r2SCAN+SOC gives zinc mercury telluride (ZnHgTe₂) (P3m1) (remark: doubtful: the gap is so narrow that the bands may be crossed or inverted) a calculated smallest direct gap of 0.141 eV.
PET-OMAD-S (machine-learned potential) gives copper mercury aluminum sulfide (CuHg₂AlS₄) (I-4) a formation energy of -0.51 eV/atom.
MACE-MPA-0 (machine-learned potential) gives ZrGa2-type Al₂Ti (+4.5% shear strain between [100] and [001]) an energy relative to the unstrained cell of 11.36 meV/atom and a shear stress of 5.141 GPa.
r²SCAN predicts that Cs2RbRhF6 (R-3) (remark: doubtful) has a calculated band gap of 2.80 eV.
LDA predicts that SnHf₂GeO₈ (Cmmm) has a mean electron effective mass of 0.33 m_e.
PBEsol predicts that Cd2B (P-3m1) (remark: without LO-TO splitting) has a highest zone-center phonon frequency of 569 cm-1.
r²SCAN predicts that intermetallic AlGa (R-3m) has a density of states within about 0.2 eV of the Fermi level of 0.366 states/eV per atom, a mean Fermi velocity of 15.14 10⁵ m/s, a Drude plasma energy (mean over directions) of 12.89 eV, a Drude plasma energy (in the basal plane) of 12.84 eV, a Drude plasma energy (along c) of 13.00 eV and a resistivity times mean free path, ρλ (mean over directions) of 5.096 10⁻¹⁶ Ω m².
HSEsol gives francium potassium bromide (FrK₄Br₅) (Immm) (+1.2% uniaxial strain along [010]) a calculated band gap of 5.10 eV.
PET-OMat-S (machine-learned potential) gives CdBeGe₂As₄ (I-4) (+2% uniaxial strain along [001]) a lowest optical phonon at the zone centre (negative if imaginary) of 65.12 cm⁻¹.
HSE06 predicts that Ca2Zn (I4/mcm) (remark: doubtful: the k-mesh, or the interpolation on it, may be too coarse) has a highest zone-centre vibration of the computed cell of 168.9 cm⁻¹.
PBEsol gives Cs2PdTe2 (Immm) a volume of 37.1 Å³/atom.
r²SCAN predicts that copper chromium scandium oxide (Cu₂CrScO₄) (C2/m) has a transverse speed of sound in a polycrystal of 3.281 km/s and an elastic Debye temperature of 482.2 K.
r²SCAN gives GeSi2 (P-3m1) (at 1 GPa) a change in volume of -1.089 %.
Experiment gives ZnS (4H, P63mc) at ambient pressure a band gap of 3.85 eV. evGW@r2SCAN gives 4H-ZnS (at 7.5 GPa) a calculated band gap of 4.43 eV.
HSE06 gives HfHgSe2 (R-3m) (on the lattice of HfHgS2) a calculated band gap of 0.21 eV.
B3LYP+SOC predicts that Ba3Se2Te (P-3m1) (on the lattice of Pb3Se2Te) has a calculated band gap of 2.03 eV.